{"formula": "Sc2TaC2", "sg": "C2/c", "case": "-2% biaxial strain in the (001) plane", "xc": "PBEsol", "volume [Å³/atom]": 13.8}